Calculated properties

A15 IrV3 [Pm-3n, #223] by DFT (r2SCAN) → occupation n_3d per V atom 3.9, EF-referenced center of mass of the occupied V 3d partial DOS -2.00 eV, occupation n_5d per Ir atom 7.8, EF-referenced center of mass of the occupied Ir 5d partial DOS -4.07 eV
Na3Sn4Cl12 [Im-3] by r²SCAN+rVV10 → occupation n_5s per Sn atom 1.8, EF-referenced center of mass of the occupied Sn 5s partial DOS -5.18 eV, occupation n_5p per Sn atom 1.4, occupation n_3p per Cl atom 5.5, EF-referenced center of mass of the occupied Cl 3p partial DOS -3.18 eV
Ga2MnSc [Cmcm, #63] by DFT (r2SCAN) → occupation n_3d per Sc atom 1.9, EF-referenced center of mass of the occupied Sc 3d partial DOS -1.75 eV, occupation n_3d per Mn atom 5.6, EF-referenced center of mass of the occupied Mn 3d partial DOS -2.90 eV, occupation n_4s per Ga atom 1.2, EF-referenced center of mass of the occupied Ga 4s partial DOS -6.79 eV
NdB2C2 [P4/mbm] by DFT (r2SCAN) → occupation n_5d per Nd atom 1.8, EF-referenced center of mass of the occupied Nd 5d partial DOS -4.12 eV, occupation n_2p per B atom 2.2, occupation n_2p per C atom 3.4, EF-referenced center of mass of the occupied C 2p partial DOS -5.20 eV
SnRb2BrCl5 [I4mm, #107] by r²SCAN+rVV10 → occupation n_4p per Rb atom 6.0, occupied Rb 4p band center relative to the valence band maximum -8.79 eV, occupation n_5s per Sn atom 1.1, occupied Sn 5s band center relative to the valence band maximum -7.75 eV, occupation n_5p per Sn atom 1.8, occupation n_4p per Br atom 5.4
AuRb3BrCl [P21/m, #11] by r²SCAN+rVV10 → occupation n_4p per Rb atom 6.0, occupied Rb 4p band center relative to the valence band maximum -9.86 eV, occupation n_5d per Au atom 10, occupied Au 5d band center relative to the valence band maximum -1.13 eV, occupation n_4p per Br atom 5.8, occupied Br 4p band center relative to the valence band maximum -1.09 eV
AgRb4F5 [I4, #79] by DFT (r2SCAN) → occupation n_4p per Rb atom 6.0, occupied Rb 4p band center relative to the valence band maximum -9.14 eV, occupation n_4d per Ag atom 10, occupied Ag 4d band center relative to the valence band maximum -0.94 eV, occupation n_2p per F atom 5.8, occupied F 2p band center relative to the valence band maximum -2.41 eV
Zr5Ge4 [Pnma, #62] by DFT (r2SCAN) → occupation n_4d per Zr atom 3.1, EF-referenced center of mass of the occupied Zr 4d partial DOS -2.04 eV, occupation n_4s per Ge atom 1.3, EF-referenced center of mass of the occupied Ge 4s partial DOS -8.97 eV, occupation n_4p per Ge atom 3.0, EF-referenced center of mass of the occupied Ge 4p partial DOS -2.94 eV
Mo5B2As [I4/mcm, #140] by DFT (r2SCAN) → occupation n_4d per Mo atom 5.2, EF-referenced center of mass of the occupied Mo 4d partial DOS -3.39 eV, occupation n_2p per B atom 2.4, EF-referenced center of mass of the occupied B 2p partial DOS -4.54 eV, occupation n_4s per As atom 1.4, EF-referenced center of mass of the occupied As 4s partial DOS -13.37 eV
C18H16N14O2Zn [P-1, #2] by r²SCAN+rVV10 → occupation n_3d per Zn atom 10, occupied Zn 3d band center relative to the valence band maximum -4.31 eV, occupation n_2p per C atom 2.7, occupied C 2p band center relative to the valence band maximum -5.01 eV, occupation n_2p per O atom 5.1, occupied O 2p band center relative to the valence band maximum -4.13 eV
InPd9Zr2 [I4mm, #107] by DFT (r2SCAN) → occupation n_4d per Zr atom 2.7, EF-referenced center of mass of the occupied Zr 4d partial DOS -3.27 eV, occupation n_4d per Pd atom 9.3, EF-referenced center of mass of the occupied Pd 4d partial DOS -3.12 eV, occupation n_5s per In atom 1.2, EF-referenced center of mass of the occupied In 5s partial DOS -5.94 eV
NpSr2S4 [Pbam, #55] by r²SCAN+rVV10 → occupation n_6d per Np atom 2.3, occupation n_5f per Np atom 3.9, occupied Np 5f band center relative to the valence band maximum -0.98 eV, occupation n_3p per S atom 5.0, occupied S 3p band center relative to the valence band maximum -2.26 eV
InCu3Ba4 [Pmm2, #25] by DFT (r2SCAN) → occupation n_5p per Ba atom 6.0, EF-referenced center of mass of the occupied Ba 5p partial DOS -14.30 eV, occupation n_3d per Cu atom 9.9, EF-referenced center of mass of the occupied Cu 3d partial DOS -2.73 eV, occupation n_5s per In atom 1.6, EF-referenced center of mass of the occupied In 5s partial DOS -5.18 eV
NbZr2Mg3N6 [C2/m, #12] by DFT (r2SCAN) → occupation n_4d per Zr atom 2.2, EF-referenced center of mass of the occupied Zr 4d partial DOS -4.88 eV, occupation n_4d per Nb atom 3.1, EF-referenced center of mass of the occupied Nb 4d partial DOS -4.86 eV, occupation n_2p per N atom 4.4, EF-referenced center of mass of the occupied N 2p partial DOS -4.34 eV
AlZrSc2 [I-4m2, #119] by DFT (r2SCAN) → occupation n_3d per Sc atom 1.8, EF-referenced center of mass of the occupied Sc 3d partial DOS -1.21 eV, occupation n_4d per Zr atom 3.3, EF-referenced center of mass of the occupied Zr 4d partial DOS -1.25 eV, occupation n_3p per Al atom 2.6, EF-referenced center of mass of the occupied Al 3p partial DOS -2.00 eV
Bi4SiSe7 [P-3m1] by r²SCAN+rVV10 → occupation n_6s per Bi atom 2.0, occupied Bi 6s band center relative to the valence band maximum -10.59 eV, occupation n_6p per Bi atom 2.4, occupation n_3p per Si atom 1.9, occupation n_4p per Se atom 4.5, occupied Se 4p band center relative to the valence band maximum -2.68 eV
Ti2ZrHf6 [P6/mmm, #191] by DFT (r2SCAN) → occupation n_5d per Hf atom 3.1, EF-referenced center of mass of the occupied Hf 5d partial DOS -1.67 eV, occupation n_4d per Zr atom 2.9, EF-referenced center of mass of the occupied Zr 4d partial DOS -1.84 eV, occupation n_3d per Ti atom 2.9, EF-referenced center of mass of the occupied Ti 3d partial DOS -1.17 eV
MnNa4SbO6 [P1, #1] by r²SCAN+U → occupation n_2p per O atom 5.2, occupied O 2p band center relative to the valence band maximum -3.02 eV
HgCa3Br8 [R-3m, #166] by r²SCAN+rVV10 → occupation n_5d per Hg atom 10, occupied Hg 5d band center relative to the valence band maximum -5.40 eV, occupation n_4p per Br atom 5.7, occupied Br 4p band center relative to the valence band maximum -1.45 eV
WV8Nb3 [P3m1, #156] by DFT (r2SCAN) → occupation n_4d per Nb atom 4.3, EF-referenced center of mass of the occupied Nb 4d partial DOS -1.68 eV, occupation n_3d per V atom 4.0, EF-referenced center of mass of the occupied V 3d partial DOS -1.43 eV, occupation n_5d per W atom 4.9, EF-referenced center of mass of the occupied W 5d partial DOS -1.93 eV
FeSi2 [P4/mmm] by DFT (r2SCAN) → occupation n_3d per Fe atom 7.2, EF-referenced center of mass of the occupied Fe 3d partial DOS -2.69 eV, occupation n_3p per Si atom 2.8, EF-referenced center of mass of the occupied Si 3p partial DOS -5.39 eV
RhRuTiHf [P4mm, #99] by DFT (r2SCAN) → occupation n_4d per Rh atom 8.3, EF-referenced center of mass of the occupied Rh 4d partial DOS -3.57 eV
YGeSb [Cmcm, #63] by DFT (r2SCAN) → occupation n_4d per Y atom 2.1, EF-referenced center of mass of the occupied Y 4d partial DOS -2.73 eV, occupation n_4s per Ge atom 1.4, EF-referenced center of mass of the occupied Ge 4s partial DOS -8.57 eV, occupation n_4p per Ge atom 2.9, EF-referenced center of mass of the occupied Ge 4p partial DOS -2.85 eV
PuSc2Na3Te6 [C2/m, #12] by r²SCAN+rVV10 → occupation n_3d per Sc atom 1.6, occupied Sc 3d band center relative to the valence band maximum -2.23 eV, occupation n_6d per Pu atom 2.2, occupation n_5f per Pu atom 5.4, occupied Pu 5f band center relative to the valence band maximum -0.74 eV, occupation n_5s per Te atom 1.7
Co4La2Ge3Sb [P4mm, #99] by DFT (r2SCAN) → occupation n_5d per La atom 2.3, EF-referenced center of mass of the occupied La 5d partial DOS -2.67 eV, occupation n_4f per La atom 0.2, EF-referenced center of mass of the occupied La 4f partial DOS -1.82 eV, occupation n_3d per Co atom 7.9, EF-referenced center of mass of the occupied Co 3d partial DOS -1.97 eV
Mo2FeBaO8 [C2/m, #12] by r²SCAN+U → occupation n_2p per O atom 4.8, occupied O 2p band center relative to the valence band maximum -4.18 eV
TaMo6 [R-3] by DFT (r2SCAN) → occupation n_5d per Ta atom 3.9, EF-referenced center of mass of the occupied Ta 5d partial DOS -2.51 eV, occupation n_4d per Mo atom 5.2, EF-referenced center of mass of the occupied Mo 4d partial DOS -2.78 eV
C12H17IO3 [P21, #4] by r²SCAN+rVV10 → occupation n_5p per I atom 5.1, occupied I 5p band center relative to the valence band maximum -0.81 eV
Sr2AgSn2 [C2/m] by DFT (r2SCAN) → occupation n_4d per Ag atom 9.8, EF-referenced center of mass of the occupied Ag 4d partial DOS -4.78 eV, occupation n_5s per Sn atom 1.6, EF-referenced center of mass of the occupied Sn 5s partial DOS -7.08 eV, occupation n_5p per Sn atom 3.6, EF-referenced center of mass of the occupied Sn 5p partial DOS -1.68 eV
Co2LaAsN [Cmcm, #63] by DFT (r2SCAN) → occupation n_5d per La atom 1.8, EF-referenced center of mass of the occupied La 5d partial DOS -3.21 eV, occupation n_4f per La atom 0.3, EF-referenced center of mass of the occupied La 4f partial DOS -2.15 eV, occupation n_3d per Co atom 7.7, EF-referenced center of mass of the occupied Co 3d partial DOS -2.35 eV
RhBaO2 [Cmcm, #63] by DFT (r2SCAN) → occupation n_5p per Ba atom 5.9, EF-referenced center of mass of the occupied Ba 5p partial DOS -12.59 eV, occupation n_4d per Rh atom 7.6, EF-referenced center of mass of the occupied Rh 4d partial DOS -2.60 eV, occupation n_2p per O atom 5.0, EF-referenced center of mass of the occupied O 2p partial DOS -4.04 eV
FeLa2Si [R3m, #160] by r²SCAN+rVV10 → occupation n_3p per Si atom 3.0, EF-referenced center of mass of the occupied Si 3p partial DOS -2.62 eV